Simulation summary

With PBEsol, we obtain for Hf4Zr2C3N3 [Pmm2, orthorhombic] a N(E) within ~0.4 eV of EF of 0.245 states/eV per atom.

With r2SCAN, we obtain for a neutral Y-on-Ru antisite in YRuPdSi2 [I-4m2] (25-atom cell) a N(E) within ~0.4 eV of EF of 0.347 states/eV per atom.

With r²SCAN+D3(BJ)+SOC, we obtain for La4Y4BiSb3 [I4mm, tetragonal] a N(E) within ~0.4 eV of EF of 0.900 states/eV per atom and a LaYBi–LaYSb mixing energy (P4/nmm endmembers as reference) of 0.913 meV atom⁻¹.

Calculations on a neutral Al vacancy in BaSrAl4 [F-43m] (24-atom cell) with vdW-DF2 yield a N(E) within ~0.4 eV of EF of 0.525 states/eV per atom.

Calculations on Ti3NbC2N2 [Cmmm, orthorhombic] with HSE06 yield a N(E) within ~0.4 eV of EF of 0.294 states/eV per atom.

With r²SCAN-L, we obtain for a neutral Si-on-Ir antisite defect in SrIr2Si2 [I4/mmm, tetragonal] (45 atoms/cell) a N(E) within ~0.4 eV of EF of 0.329 states/eV per atom.

Calculations on SnW2MoS8 [Pmm2] with r2SCAN yield a N(E) within ~0.4 eV of EF of 0.187 states/eV per atom.

Calculations on substitutional Cd on the Mg site in Mg6Si2N [Fm-3m, cubic] (sublattice concentration 1/48) with r2SCAN yield a N(E) within ~0.4 eV of EF of 0.339 states/eV per atom.

Calculations on substitutional Cl on the O site in ScGeO [P4/nmm, tetragonal] (sublattice concentration 1/8) with HSE06 yield a N(E) within ~0.4 eV of EF of 0.171 states/eV per atom.

Calculations on NbIr5 [P2/m, monoclinic] with HSE06 yield a N(E) within ~0.4 eV of EF of 0.462 states/eV per atom.

With PBEsol, we obtain for Ge4C [R-3m] a N(E) within ~0.4 eV of EF of 0.145 states/eV per atom.

With r2SCAN, we obtain for Mn substituting for Ir (10-fold site) in ZrIrSn [P-62c] (1 in 12) a N(E) within ~0.4 eV of EF of 0.389 states/eV per atom.

Calculations on Bi substituting for Ge in L12 Ni3Ge [Pm-3m] (1 in 8) with r²SCAN+SOC yield a N(E) within ~0.4 eV of EF of 0.624 states/eV per atom.

With OFR2, we obtain for a neutral W-on-Mo antisite defect (site 7 of 7) in WMo7N4 [Pmm2, orthorhombic] (24 atoms/cell) a N(E) within ~0.4 eV of EF of 0.611 states/eV per atom.

With HSE06, we obtain for a neutral missing Pt atom in ZrPtPd2 [P4/mmm, tetragonal] (32 atoms/cell) (remark: doubtful: the average over energy may be far from the value at the Fermi level itself, and can even change the other way) a N(E) within ~0.4 eV of EF of 0.353 states/eV per atom.

Calculations on a neutral missing C atom (site 3 of 6) in Nb2W3MoC6 [Pmm2, orthorhombic] (48 atoms/cell) with r2SCAN yield a N(E) within ~0.4 eV of EF of 0.411 states/eV per atom.

Calculations on substitutional Zr on the Pt site in MnP-type PtSi (6.25% Zr-doped) with HSEsol yield a N(E) within ~0.4 eV of EF of 0.220 states/eV per atom.

Calculations on Nb12InAl3 [Pmmm] with r2SCAN yield a N(E) within ~0.4 eV of EF of 1.140 states/eV per atom.

With r2SCAN, we obtain for TiCuSb [I4/mmm, tetragonal] a N(E) within ~0.4 eV of EF of 0.599 states/eV per atom.

Calculations on a neutral missing Pt atom in Hf2PtSi2 [P4/mbm, tetragonal] (40 atoms/cell) with r2SCAN yield a N(E) within ~0.4 eV of EF of 0.350 states/eV per atom.

With PBEsol, we obtain for neutral O at an interstitial site in Y3ZnGa3Ge2 [P31m, trigonal] (27 atoms/cell) a N(E) within ~0.4 eV of EF of 0.370 states/eV per atom.

With PBEsol, we obtain for Si substituting for C in Ti3ZnCN [P-3m1] (1 in 8) a N(E) within ~0.4 eV of EF of 0.481 states/eV per atom.

With HSE06, we obtain for a neutral Sc vacancy in Sc2Pt2In [P4/mbm] (30-atom cell) a N(E) within ~0.4 eV of EF of 0.476 states/eV per atom.

With PBEsol, we obtain for Sr2Pd4ZnP3 [P-4m2] a N(E) within ~0.4 eV of EF of 0.468 states/eV per atom.